{"compound": "BaPd3Ni2", "space_group": "P6/mmm", "method": "GGA-PBEsol", "ΔH_f [eV/atom]": -0.18}
{"compound": "hexagonal yttrium lithium oxide YLiO₂", "space_group": "P6₃/mmc", "method": "r²SCAN", "ΔH_f [eV/atom]": -3.12}
{"compound": "trigonal hafnium zirconium niobium nitride HfZrNb₂N₄", "space_group": "P3m1", "method": "rev-vdW-DF2", "ΔH_f [eV/atom]": -1.14}
{"compound": "Y2Sc2BiSe3", "space_group": "Cmmm", "method": "r²SCAN", "ΔH_f [eV/atom]": -1.66}